DFT results

At the HSE06 level, the neutral V$_{\mathrm{In}}$ defect in Ga$_{2}$In$_{2}$Ca (I4/mmm, #139) (25-atom supercell, referenced to the pure elements) (remark: doubtful: it includes the strain energy of another functional's geometry) shows a defect formation energy of 0.37 eV. At the HSE06 level, HgCdGeSiP$_{4}$ (I$\bar{4}$, #82) shows a volume of 21.8 Å³/atom. According to HLE17, BaSrY2O5 (Cm) has a mean electron mass of 0.82 m_e. According to rev-vdW-DF2, a two-dimensional crystal of stage-2 lithiated graphite (LiC$_{12}$) (number of layers: 1) has a calculated band gap of 0.00 eV. In experiments on bulk LiC12 (P6/mmm), the band gap is 0 eV (a metal, no gap). According to HSE06, the W$_{\mathrm{Al}}$ defect (site 1 of 4) in kyanite (Al$_{2}$SiO$_{5}$) (1 out of 8) has a substitution energy of 6.49 eV. At the r²SCAN-L level, In4NAs2Sb (R3m) shows a density of states within about 0.4 eV of the Fermi level of 0.117 states/eV per atom. According to r²SCAN, a (100)-oriented surface of Fe$_{4}$ScAs$_{2}$ (P4$_{2}$/mnm, #136) (film thickness 10.4 Å) (remark: doubtful: it includes the strain energy of another functional's geometry) has a surface energy of 1.41 J/m2. At the vdW-DF3-opt1 level, Rh$_{3}$ZrGe$_{2}$ (P6$_{3}$/mmc, #194) shows a calculated band gap of 0.00 eV. At the PET-OMat-S (machine-learned potential) level, the Ag$_{\mathrm{Ru}}$ defect in Ru$_{2}$MoTi$_{3}$ (P4/mmm, #123) (1 out of 8) shows a substitution energy of 1.79 eV. According to r²SCAN, the neutral V$_{\mathrm{Hf}}$ defect in ordered Hf$_{0.5}$Ti$_{0.5}$C (P4/nmm, #129) (32-atom supercell) has a density of states within about 0.4 eV of the Fermi level of 0.221 states/eV per atom. According to r²SCAN+SOC, the Bi$_{\mathrm{Ge}}$ defect in GeSi$_{6}$C (Amm2, #38) (1 out of 4) has a substitution energy of 1.95 eV. According to PBEsol, the (110) surface of Ti3IrO (Cmcm) (5.7 Å film) (remark: doubtful: the cells may differ in a second way, such as a distortion that only some of them made, so their differences needn't come from the stated change) has a work function of 3.08 eV. At the rVV10 level, a two-dimensional crystal of SnPO$_{3}$F (P2$_{1}$/c, #14) (number of layers: 1) shows an energy of formation of -2.12 eV/atom. At the r²SCAN level, the Sn$_{\mathrm{As}}$ defect in ordered ScP$_{0.5}$As$_{0.5}$ (P4/mmm, #123) (1 out of 8) shows a density of states within about 0.4 eV of the Fermi level of 0.198 states/eV per atom. According to TPSS, a (010)-oriented surface of K$_{2}$RbCl$_{3}$ (Immm, #71) (film thickness 12.7 Å) has an ionization energy of 6.16 eV. At the HSE06 level, a (100)-oriented surface of WTiO$_{3}$ (C2/m, #12) (film thickness 15.6 Å) (remark: doubtful: it includes the strain energy of another functional's geometry) shows a surface energy of 1.09 J/m2. According to HSEsol, SnZr$_{3}$Te$_{8}$ (P6$_{3}$mc, #186) has a density of states within about 0.4 eV of the Fermi level of 0.296 states/eV per atom. At the rev-vdW-DF2 level, the neutral V$_{\mathrm{Hf}}$ defect (site 3 of 3) in Ta$_{2}$Hf$_{3}$S$_{2}$Se$_{8}$ (Cm, #8) (30-atom supercell, referenced to the pure elements) (remark: doubtful: it includes the strain energy of another functional's geometry) shows a defect formation energy of 5.35 eV. At the SG4 level, ordered HfSe$_{1.5}$Te$_{0.5}$ (P3m1, #156) shows a density of states within about 0.4 eV of the Fermi level of 0.182 states/eV per atom. According to r²SCAN-L, YPo (Fm$\bar{3}$m, #225) has a calculated band gap of 0.00 eV. According to r²SCAN, a (110)-oriented surface of IrTa (I4$_{1}$/amd, #141) (film thickness 9.6 Å) has a mean distance to the nearest neighbour of 2.624 Å, a distance between the film's outermost nuclei of 7.936 Å and a shortest distance between two atoms of 2.525 Å. According to PBEsol+DMFT, MnPdLaGe$_{2}$ (I$\bar{4}$m2, #119) has a largest lasting moment of a d shell in the paramagnet of 3.510 μB and a largest instantaneous moment of a d shell of 3.664 μB. According to HSE12, the (10-10) surface of Pb4S2SeTe (R-3m) (5.0 Å film) has a calculated band gap of 1.64 eV. According to PBEsol, the neutral v$_{\mathrm{V}}$ defect in MnCrV$_{2}$ (Fm$\bar{3}$m, #225) (32-atom supercell) has a density of states within about 0.4 eV of the Fermi level of 0.875 states/eV per atom. At the PBEsol level, the neutral V$_{\mathrm{Ge}}$ defect (site 7 of 9) in ordered Sn$_{0.0625}$Ge$_{0.5625}$Si$_{0.375}$ (R3m, #160) (48-atom supercell, referenced to the pure elements) (remark: doubtful) shows a defect formation energy of 2.23 eV. At the HSE06 level, a (110)-oriented surface of AlRbO$_{2}$ (I$\bar{4}$2d, #122) (film thickness 4.0 Å) shows a calculated band gap of 3.86 eV. According to r²SCAN+SOC, AuIrY$_{2}$C (P4/mmm, #123) has a density of states within about 0.4 eV of the Fermi level of 0.326 states/eV per atom. At the HISS level, a (110)-oriented surface of Al$_{3}$CuRh$_{2}$ (P4/mmm, #123) (film thickness 8.3 Å) (remark: doubtful: it includes the strain energy of another functional's geometry) shows a surface energy of 1.87 J/m2. At the HSE06+D3 level, Hf$_{4}$Te$_{3}$SeH$_{4}$I$_{4}$ (R3m, #160) shows a volume of 22.0 Å³/atom. According to HSE06, a two-dimensional crystal of GeTe (P3m1, #156) (number of layers: 1) (remark: doubtful) has an ionization energy of 5.73 eV. According to BEEF-vdW, Zn$_{5}$AuNi$_{6}$ (P2/m, #10) has a density of states within about 0.4 eV of the Fermi level of 0.435 states/eV per atom. At the r²SCAN level, ScNdGe (I4/mmm, #139) shows a volume of 24.9 Å³/atom.